Calculated properties

r²SCAN gives the (0 0 1) surface of Cs₂WO₃(SeO₃) in #62 an E_vac − E_VBM of 5.6 eV.